compound	case	method	calculated bandgap [eV]	measured
α-Ga2O3	+4.5% [1-100] uniaxial strain, lateral dimensions fixed	RS-DDH	4.68	unstrained Ga2O3 (α, corundum, R-3c): band gap = 5.1 eV